Computed values

Crystal	Symmetry	Case	Theory	Remark	Result	experiment
lithium aluminum selenide	Pna21, no. 33	neutral Se vacancy defect (site 2 of 2), 32-atom simulation cell, with respect to the elemental phases	MACE-MPA-0 (machine-learned potential)	-	formation enthalpy 3.4 eV	-
ordered AlP0.375As0.5Sb0.125	Pm, no. 6	neutral antisite Al on the Sb sublattice, 64-atom supercell	HISS	-	calculated widest gap in the density of states around EF 1.466 eV; calculated occupied-unoccupied gap 1.466 eV	-
BaInP	Pnma, no. 62	(100)-oriented surface, 15.2 Å thick film	DFT-r2SCAN	-	workfunction 3.5 eV	-
GdPd2Si	Pnma, no. 62	(100)-oriented surface, 11.0 Å thick film	DFT-PBEsol	-	workfunction 4.5 eV	-
SnSb3	Pmm2, no. 25	neutral Sn vacancy defect, 32-atom supercell	DFT (LDA)	-	average DOS within approximately ±0.4 eV of the Fermi level 0.405 states/eV per atom	-
Zr2Nb3Fe	R-3m	Mo substituting for Fe, 1 in 4	DFT-r2SCAN	-	unit-cell edge length a 5.603 Å; lattice parameter c 12.48 Å; mean distance between the dopant and its 6 nearest neighbours 2.717 Å; volume change per atom 1.393 %	-
HfZrCS	P-6m2	neutral C interstitial, 32-atom cell	DFT-r2SCAN	-	average DOS within approximately ±0.4 eV of the Fermi level 0.245 states/eV per atom	-
Co4Pd2Ni	R3m, no. 160	(11-20)-oriented surface, 3.9 Å thick film	DFT-PBEsol	-	average DOS within approximately ±0.2 eV of the Fermi level 1.407 states/eV per atom; DOS spin polarization near EF -71.88 %; maximum local spin moment 2.061 Bohr magnetons	-
Hf2N2Se	P63/mmc, no. 194	(11-20)-oriented surface, 3.6 Å thick film	DFT-r2SCAN	-	VBM depth below vacuum 5.8 eV	-
TiNbAlN	P-6m2, no. 187	-	SevenNet-l3i5 (machine-learned potential)	without LO-TO splitting	highest-frequency Γ mode without LO–TO splitting 595 cm-1	-
stannite Ag2CdGeSe4	I-42m	(100) surface, 11.7 Å film	DFT (LDA)	-	VBM depth below vacuum 5.9 eV	-
MgRhGa	P31m	neutral Ga vacancy, 27-atom cell, from the pure elements	DFT-PBEsol	-	formation enthalpy 2.0 eV	-
La3GeN	-	slab cut parallel to the (100) plane, film thickness ~10 Å, plane indexed on the ordered lattice, Gd replacing the outermost La atoms	HSE12s	doubtful: this k-mesh is coarse for a metal	workfunction 2.5 eV	-
Pt2CuGa	I4/mmm, no. 139	(100)-oriented surface, 7.9 Å thick film	DFT-r2SCAN	-	workfunction 5.0 eV	-
rhombohedral bismuth telluride	R-3m, no. 166	atomically thin sheet, 1L	r2SCAN+D3(BJ)	-	⟨dNN⟩ 3.095 Å; thickness between the outermost atoms 7.553 Å; unit-cell edge length a 4.371 Å	-
tantalum pentoxide	Pmmn, no. 59	Ce substituting for Ta, doped with 12.5% cerium	PBE0	-	calculated widest gap in the density of states around EF 2.671 eV; calculated occupied-unoccupied gap 0.000 eV	undoped Ta2O5 (phase not stated): band gap 4.0 eV (approximate)
Ni5Cu4	I4/mmm, no. 139	(001)-oriented surface, 3.5 Å thick film	DFT-r2SCAN	-	calculated band gap 0.0 eV	-
CsAlTe2	C2/c	(100) surface, 11.1 Å film	DFT (LDA)	doubtful: it includes the strain energy of another functional's geometry	specific surface energy 0.2 J/m^2	-
In3GaSe2S2	Pm	-	r2SCAN+D3(BJ)	-	unit-cell edge length a 6.716 Å; length of lattice vector b 3.869 Å; lattice parameter c 16.42 Å	-
Co2NiSi3	P-3m1	-	r2SCAN+rVV10	-	average DOS within approximately ±0.2 eV of the Fermi level 0.423 states/eV per atom	-
TiPdIn	-	(10-10) film, about 8 Å thick, with Zn for the outermost In	optB88-vdW	-	average DOS within approximately ±0.2 eV of the Fermi level 1.324 states/eV per atom	-
ordered Mg0.25Cd0.25Hg0.5Se	P-1, no. 2	-	DFT-PBEsol	-	hole effective mass mh* harmonically averaged over directions 0.608 m_e; formation energy referenced to the C2/c phases of MgHgSe2 and CdHgSe2 3.031 meV atom⁻¹	-
Nb2W3Mo4	P-3m1, no. 164	-	rev-vdW-DF2	doubtful: it includes the strain energy of another functional's geometry	heat of formation -0.1 eV atom⁻¹	-
Heusler VNi2Al	-	(110)-oriented surface, 10.1 Å thick film	mBEEF	doubtful: it includes the strain energy of another functional's geometry	specific surface energy 2.2 J/m^2	-